Q: What does DFT (r2SCAN) give for Ba6MoO12W (R-3)?
A: The highest zone-centre vibration of the computed cell is 767.4 cm⁻¹ and the energy of mixing from Ba3MoO6 and Ba3WO6 in the R-3 structure is 0.798 meV/atom.

Task: estimate the DFT (r2SCAN) result for AuCa2Cu (P4/mmm).
Answer: volume 22.8 Å³/atom

Q: What does DFT (r2SCAN) give for CaF2SSr (P4/mmm) (superlattice with 2/2 periodicity)?
A: The hole mass (harmonic mean over directions) is 0.953 m_e.

Q: What does DFT (r2SCAN) give for Br5Cs2HfI (I4mm) (uniaxially strained by +2% along [110], zero transverse strain)?
A: The lowest optical phonon at the zone centre (negative if imaginary) is 19.75 cm⁻¹, the mean electronic relative permittivity is 3.167 and the long-wavelength refractive index (mean over directions) is 1.780.

Task: estimate the DFT (PBEsol) result for FLaO3Se (P-1) (uniaxially strained by -4.5% along [001], zero transverse strain).
Answer: calculated band gap 4.10 eV

Task: estimate the hybrid DFT (HSE06) result for AgScSe3Sr (Cmcm).
Answer: calculated band gap 1.81 eV

Task: estimate the DFT-LDA result for TiSnPtSe6 (P312) (remark: doubtful: the gap is so narrow that the bands may be crossed or inverted).
Answer: calculated band gap 0.06 eV

Task: estimate the DFT-LDA result for CaPt2Sn (P4/mmm).
Answer: energy of formation -0.69 eV/atom